First-principles data

the reaction HCOOH* → HCO* + OH* on Rh(111) precovered with 1.3 (Cp) per nm², 1.57 nm² cell | RPBE//rev-vdW-DF2 | activation barrier from the adsorbed reactant: 0.69 eV | reverse activation barrier from the separately adsorbed products: 0.41 eV
reaction Ir(MeCp)(chd)* → Ir(chd)* + (MeCp)* on Ir(211), chd: 1,3-cyclohexadiene | optB88-vdW//rev-vdW-DF2 (remark: the same calculation in rev-vdW-DF2 missed its lab check; an adsorbate's ring lies on the surface, and has nearly left its metal) | activation barrier from the adsorbed reactant: 0.89 eV
reaction Ru(dmbd)(CO)3* → Ru(dmbd)(CO)2* + CO* on Ru(10-15) precovered with 11.8 H per nm², 1.69 nm² cell, dmbd: 2,3-dimethylbutadiene | rev-vdW-DF2 (remark: this method missed its lab check on clean surfaces' barriers; an adsorbed state may be short-lived; it may split as it lands) | activation barrier from the adsorbed reactant: 0.18 eV
H scission step AlH$_{2}$(N(CH$_{3}$)$_{2}$)* → AlH(N(CH$_{3}$)$_{2}$)* + H* on the Al/Ru termination of RuAl(110) | optB88-vdW//rev-vdW-DF2 (remark: the same calculation in rev-vdW-DF2 missed its lab check; the top lies below the separated reactants or products) | activation barrier from the adsorbed reactant: 0.05 eV | energy of the transition state relative to the gas-phase reactant: -3.62 eV